Within hybrid DFT (HSE06), CrBa<sub>3</sub>N<sub>3</sub>(0001) (space group P6<sub>3</sub>/m) (thickness t = 10.8 Å) is found to have a calculated smallest direct gap of 0.396 eV.
Within optB88-vdW, Sr<sub>2</sub>Ba<sub>2</sub>PBr<sub>5</sub> (space group Immm) (remark: doubtful: it includes the strain energy of another functional's geometry) is found to have a heat of formation of -2.45 eV per atom.
Within optB88-vdW, CuRb<sub>3</sub>Cs<sub>2</sub>Sb<sub>2</sub> (space group R3m) is found to have an average volume per atom of 40.1 A^3/atom.
GaRhZr<sub>4</sub>(1 0 0) (space group I422) (thickness t = 13.3 Å) was studied in hybrid DFT (HSE06), where its calculated bandgap energy equals 0.00 eV.
Within PBEsol+SOC, rocksalt RuH is found to have a density of states within about 0.2 eV of the Fermi energy of 0.573 states/eV per atom and an average Fermi velocity of 5.955 10⁵ m/s.
Within r²SCAN+rVV10, Ni<sub>2</sub>Co<sub>5</sub>(0 0 1) (space group C2/m) (thickness t = 5.4 Å) is found to have a net spin moment of 1.60 μB per atom.
Within HSEsol, TaWV2Se8 (space group Imm2) is found to have a highest spin magnetic moment among all atomic sites of 1.258 Bohr magnetons.
Within DFT (PBEsol), AlZn<sub>4</sub>Sc<sub>5</sub>(1 0 1) (space group P4/mmm) (thickness t = 13.0 Å) is found to have a density of states within about 0.2 eV of the Fermi energy of 0.981 states/eV per atom.